PET-OMat-S (machine-learned potential) gives TaTiGeSi3 in C2 an enthalpy of formation of -0.45 eV/atom.